Calculated properties

According to PBEsol on HSE06 geometries, a substitutional Mg impurity at the Al site adjacent to a substitutional Si impurity at the Al site in θ-Al2O3 (C2/m, no. 12) (charge -1, spin 1/2, on the Al site with 4 O at a mean 1.77 Å and the Al site with 6 O at a mean 1.93 Å, about C1 symmetry, nucleus: Al with 4 O at 1.77 to 1.82 Å, 2.56 Å from the atom with the most spin) (remark: this charge is never the stable one) has an e²qQ/h of ²⁷Al of 5.15 MHz and a spin density integrated over the atom's Voronoi cell of 0.145 electrons.